DFT results

Task: estimate the DFT (PBE) result for TiMoPt$_{2}$Ni$_{2}$ [C2/m, no. 12] ((001) biaxial strain, ε = +1%).
Answer: volume 14 Å³/atom

Task: estimate the DFT (PBEsol) result for Hf2Cd [I4/mmm].
Answer: density of states within about 0.2 eV of the Fermi level 0.695 states/eV per atom and mean Fermi velocity 3.411 10⁵ m/s

Q: What does DFT (PBE) give for NaMgSb [P4/nmm, no. 129] ((001) biaxial strain, ε = -1.2%) (remark: doubtful)?
A: The static dielectric constant is 17.

Q: What does DFT (PBEsol) give for CoNi$_{2}$Cu$_{2}$ [R-3m, no. 166] (under biaxial strain of -1.5% in the (0001) plane, other dimensions fixed)?
A: The magnetic moment is 0.5 μB/atom.

Task: estimate the DFT (PBEsol) result for InCu$_{7}$O$_{4}$ [C2/m, no. 12] ((100) biaxial strain, ε = -1%).
Answer: longest distance from O to its first shell of neighbours 1.850 Å and strain normal to the (100) plane 1.836 %

Q: What does GW (G0W0@PBEsol) give for ordered In$_{0.5}$Al$_{0.5}$As [P3m1, no. 156]?
A: The computed band gap is 1.2 eV.

Q: What does DFT (PBEsol) give for CaFe2O4 [Cmcm] (-1% uniaxial strain along [001])?
A: The longest distance from O to its first shell of neighbours is 2.088 Å and the mean transverse strain is 0.138 %.

Task: estimate the PET-OMat-S (machine-learned potential) result for half-Heusler TiCoAs [F-43m] (at 10 GPa).
Answer: volume 14 Å³/atom

Q: What does Stillinger-Weber (force field) give for ordered Cd$_{0.875}$Hg$_{0.125}$S [Cm, no. 8] ((010) biaxial strain, ε = -2%)?
A: The energy relative to the unstrained cell is 8.308 meV/atom and the mean in-plane stress, positive in tension is -2.716 GPa.

Task: estimate the DFT (PBEsol) result for SiSb2 [Pa-3].
Answer: density 6.177 g/cm³, mean distance to the nearest neighbour 2.752 Å, lattice constant a 6.635 Å and mean distance from the Sb site to its 4 nearest neighbours 2.778 Å

Task: estimate the vdW-DF-cx result for Zn$_{4}$HfGeSi$_{2}$N$_{8}$ [P1, no. 1].
Answer: volume 11 Å³/atom

Task: estimate the SevenNet-0 (machine-learned potential) result for Ti$_{4}$W$_{2}$CN [P-3m1, no. 164].
Answer: elastic constant C44 47.32 GPa, Poisson's ratio (Hill average) 0.367, longitudinal speed of sound in a polycrystal 5.787 km/s, transverse speed of sound in a polycrystal 2.656 km/s and elastic Debye temperature 376.0 K

Task: estimate the GW (G0W0@PBE) result for GeO$_{2}$ [I4$_{1}$/amd, no. 141].
Answer: computed smallest direct gap 5.639 eV
Experimentally, GeO2 (rutile, P42/mnm) has a band gap of 4.6 eV.

Q: What does DFT (PBE) give for CuAlSi2N4 [I-4] (remark: doubtful)?
A: The hole mass (harmonic mean over directions) is 1.517 m_e.

Task: estimate the DFT (PBEsol) result for HfVSe$_{4}$ [Cmmm, no. 65] (+3% strain applied along the [100] axis).
Answer: volume 23 Å³/atom

Q: What does DFT (PBE) give for TiWCo6 [P4/mmm] (+0.75% biaxial strain in the (001) plane)?
A: The density of states within about 0.2 eV of the Fermi level is 0.975 states/eV per atom, the energy relative to the unstrained cell is 1.478 meV/atom and the mean in-plane stress, positive in tension is 2.808 GPa.